Simulation summary

GFN1-xTB (tight binding) predicts that In4PAs3 (R3m) (+3% biaxial strain in the (0001) plane) has an E_strained − E_unstrained of 13.48 meV/atom and a mean in-plane stress (negative in compression) of 2.568 GPa.

MACE-MPA-0 (machine-learned potential) gives KLaSn2O6 (P4/mmm) (+1.6% biaxial strain in the (100) plane, other dimensions held) an E_strained − E_unstrained of 7.512 meV/atom and a mean in-plane stress (negative in compression) of 5.177 GPa.

MACE-MPA-0 (machine-learned potential) gives InPS4 (I-4, #82) (+1.5% biaxial strain in the (100) plane, other dimensions held) an E_strained − E_unstrained of 1.527 meV/atom and a mean in-plane stress (negative in compression) of 0.619 GPa.

DFT (PBEsol) predicts that Sc2InGaO6 (R3, #146) (-1% biaxial strain in the (11-20) plane) has an E_strained − E_unstrained of 1.963 meV/atom and a mean in-plane stress (negative in compression) of -2.849 GPa.

PBE+D3(BJ) predicts that HfPtS2Se2 (Pm, #6) (+1.5% shear strain between [010] and [100]) has an E_strained − E_unstrained of 0.224 meV/atom and a shear stress component of 0.223 GPa.

Tersoff (force field) gives Ge3Si (C2/m, #12) (-1.6% biaxial strain in the (100) plane) an E_strained − E_unstrained of 6.951 meV/atom and a mean in-plane stress (negative in compression) of -3.244 GPa.

PET-OMat-S (machine-learned potential) predicts that Sc2InGaS6 (Cm, #8) (-1% biaxial strain in the (001) plane) has an E_strained − E_unstrained of 1.141 meV/atom and a mean in-plane stress (negative in compression) of -0.832 GPa.

PET-OMat-S (machine-learned potential) predicts that Sn3Ge5 (P3m1, #156) (+1% biaxial strain in the (0001) plane, other dimensions held) has an E_strained − E_unstrained of 2.070 meV/atom and a mean in-plane stress (negative in compression) of 1.134 GPa.

rev-vdW-DF2 predicts that a freestanding sheet of GeSb2Se4 (+0.8% biaxial strain in its plane) has an E_strained − E_unstrained of 0.899 meV/atom and a mean in-plane 2D stress (positive = tensile) of 0.876 N/m.

DFT (PBE) gives rhombohedral Al4C3 (R-3m) (+4.5% biaxial strain in the (11-20) plane) an E_strained − E_unstrained of 47.46 meV/atom and a mean in-plane stress (negative in compression) of 13.59 GPa.

PET-OMat-S (machine-learned potential) gives Co4B3 (C2/c, #15) (+0.5% uniaxial strain along [001]) an E_strained − E_unstrained of 0.175 meV/atom and a tension-positive uniaxial stress of 1.332 GPa.

DFT (PBE) gives Si3GeSn2 (Imm2, #44) (+1% biaxial strain in the (001) plane) an E_strained − E_unstrained of 1.513 meV/atom and a mean in-plane stress (negative in compression) of 1.023 GPa.

r²SCAN+rVV10 gives ScGe2InTe5 (P3m1, #156) (+1% biaxial strain in the (0001) plane) (remark: doubtful: it includes the strain energy of another functional's geometry) an E_strained − E_unstrained of 6.302 meV/atom.

DFT (PBE) predicts that θ-alumina (C2/m, #12) (+1% biaxial strain in the (001) plane) has an E_strained − E_unstrained of 2.344 meV/atom and a mean in-plane stress (negative in compression) of 3.876 GPa.

r2SCAN meta-GGA predicts that AlPO4 (aluminum phosphate) (I-4, #82) (+2% biaxial strain in the (001) plane) has an E_strained − E_unstrained of 1.320 meV/atom and a mean in-plane stress (negative in compression) of 0.682 GPa.

PET-MAD-S 1.6 (machine-learned potential) predicts that MgZnO2 (Pmc21, #26) (+3% uniaxial strain along [100]) has an E_strained − E_unstrained of 3.896 meV/atom and a tension-positive uniaxial stress of 3.483 GPa.

CHGNet 0.3.0 (machine-learned potential) predicts that Hf5ZrN6 (P-62m) (+2.25% uniaxial strain along [0001], other dimensions held) has an E_strained − E_unstrained of 6.582 meV/atom and a tension-positive uniaxial stress of 7.809 GPa.

rigid-ion Morse (force field) predicts that BaSrTi2O6 (P4/mmm) (-3% biaxial strain in the (110) plane) has an E_strained − E_unstrained of 26.19 meV/atom and a mean in-plane stress (negative in compression) of -11.75 GPa.

PET-MAD-S 1.6+D3(BJ) (machine-learned potential) predicts that W3MoS8 (Imm2) (+1.5% shear strain between [100] and [010]) has an E_strained − E_unstrained of 0.197 meV/atom and a shear stress component of 0.229 GPa.

MACE-MPA-0 (machine-learned potential) gives MgZn4S5 (R3m, #160) (+1% biaxial strain in the (0001) plane) an E_strained − E_unstrained of 1.720 meV/atom and a mean in-plane stress (negative in compression) of 1.302 GPa.

PET-OMAD-S+D3(BJ) (machine-learned potential) gives In4PSb3 (Cm) (+2.4% biaxial strain in the (010) plane, other dimensions held) an E_strained − E_unstrained of 12.28 meV/atom and a mean in-plane stress (negative in compression) of 2.520 GPa.

DFT (PBEsol) predicts that SnSi3 (R3m, #160) (+0.75% biaxial strain in the (0001) plane) has an E_strained − E_unstrained of 1.261 meV/atom and a mean in-plane stress (negative in compression) of 1.078 GPa.

DFT (PBEsol) gives HfO2 (hafnium oxide) (P42/nmc, #137) (+2% uniaxial strain along [001], other dimensions held) an E_strained − E_unstrained of 3.870 meV/atom and a tension-positive uniaxial stress of 6.001 GPa.

DFT (PBEsol) gives HfZrCSe (R3m, #160) (-1.2% biaxial strain in the (0001) plane) an E_strained − E_unstrained of 4.661 meV/atom and a mean in-plane stress (negative in compression) of -3.873 GPa.